{"formula": "α-quartz SiO2(0001) with 9.7 geminal silanols per nm²", "case": "etch step (*O)2SiF2 + HF(g) + NH3(g) → (*O)SiF3 + *OH + NH3(g) (HF breaking the Si-O back bond, with NH3 as the proton's relay), 1.44 nm² cell", "xc": "ωB97M-V//r2SCAN+rVV10 with a CCSD(T) cluster correction", "remark": "not checked against measurements; a better way to the gas may need less", "reaction energy of the product desorption step [eV]": 0.55}
{"formula": "hydroxylated monoclinic ZrO2(-111), with 2.3 terminal OH, 2.3 bridging OH and 2.3 H2O per nm²", "case": "reaction O-H* + ZrCp(NMe2)3 → O-Zr(C5H5)(NMe2)2* + HNMe2 (first ligand exchange), 1.33 nm² cell", "xc": "r2SCAN+rVV10", "remark": "not checked against measurements; includes a rearrangement after desorption", "E_des (product) [eV]": -0.29}
{"formula": "LiF(100)", "case": "ligand transfer F* + Hacac → acac* + HF, which hands acac to a top Li atom (originally bonded to 5 F), 1.18 nm² cell", "xc": "RPBE//r2SCAN+rVV10", "remark": "not checked against measurements; includes a rearrangement after desorption; other bonds change too; the ligand ends on another atom", "reaction energy of the product desorption step [eV]": -0.24}
{"formula": "amorphous Si2N2O with 1.7 NH2, 3.4 OH and 3.4 NH per nm²", "case": "etch step (*N)(*O)2Si(NH2) + HF(g) + HF(g) → (*N)(*O)SiF(NH2) + *OH + HF(g) (HF breaking the Si-O back bond, with a second HF as the proton's relay), at the Si that starts bonded to O at 1.63, O at 1.64, N at 1.71 and N at 1.72 Å, whose 1.63 Å bond breaks, 1.18 nm² cell", "xc": "RPBE//r2SCAN+rVV10", "remark": "not checked against measurements; a better way to the gas may need less; its edge-sharing tetrahedra may be unusually reactive; one patch of a glass that a learned potential made; one site of one small amorphous model; the surface is metastable, as it has a lower form", "energy required to desorb the volatile reaction product [eV]": 0.27}
{"formula": "amorphous Si3N4 with 4.3 NH2 and 4.3 NH per nm²", "case": "etch step (*N)2(*NH)SiF + HF(g) + HF(g) → (*N)(*NH)SiF2 + *NH + HF(g) (HF breaking the Si-N back bond (to *N), with a second HF as the proton's relay), at the Si that starts bonded to F at 1.61, N at 1.70, N at 1.78 and N at 1.82 Å, whose 1.78 Å bond breaks, 1.16 nm² cell", "xc": "r2SCAN+rVV10", "remark": "not checked against measurements; a better way to the gas may need less; its edge-sharing tetrahedra may be unusually reactive; one patch of a glass that a learned potential made; one site of one small amorphous model; the surface is metastable, as it has a lower form", "energy required to desorb the volatile reaction product [eV]": 0.57}
{"formula": "Si0.5Ge0.5(100), with OH on each dimer's Si and H on its Ge, on alternate sides of the row", "case": "etch step (*Ge)2(*GeH)Si(OH) + HF(g) + H2O(g) → (*Ge)(*GeH)SiF(OH) + *GeH + H2O(g) (HF breaking the Si-Ge back bond, with H2O as the proton's relay), at the Si that starts bonded to O at 1.66, Ge at 2.39, Ge at 2.39 and Ge at 2.46 Å, whose 2.39 Å bond breaks, 1.22 nm² cell", "xc": "r2SCAN+rVV10", "remark": "not checked against measurements; a better way to the gas may need less; one random arrangement of the alloy", "energy required to desorb the volatile reaction product [eV]": 0.60}
{"formula": "bare β-Ga2O3(010) slab", "case": "etch step *OH + *OH → *O + H2O(g) (H2O forming from OH and a neighbouring OH; once the site has reacted with 2 HF), 1.37 nm² surface cell", "xc": "HSE06-D3(BJ)//r2SCAN+rVV10", "remark": "not checked against measurements; a better way to the gas may need less; the product is barely a minimum; the surface is metastable, as it has a lower form", "energy required to desorb the volatile reaction product [eV]": 1.03}
{"formula": "H-Ge(110) surface with each top Ge atom singly terminated", "case": "etch step (*Ge)(*GeH)GeF2 + HF(g) + H2O(g) → (*GeH)GeF3 + *GeH + H2O(g) (HF breaking the Ge-Ge back bond, with H2O as the proton's relay; once the site has reacted with 1 HF), 1.36 nm² surface cell", "xc": "HSE06-D3(BJ)//r2SCAN+rVV10 with a ωB97M-V cluster correction", "remark": "not checked against measurements; a better way to the gas may need less; other bonds change too", "energy required to desorb the volatile reaction product [eV]": 0.34}
{"formula": "zb-ZnS(110), bare", "case": "etch step *SH + *SH → *S + H2S(g) (H2S forming from SH and a neighbouring SH; once the site has reacted with 2 HBr), 1.22 nm² surface cell", "xc": "r2SCAN+rVV10", "remark": "not checked against measurements; a better way to the gas may need less", "reaction energy of the product desorption step [eV]": 1.03}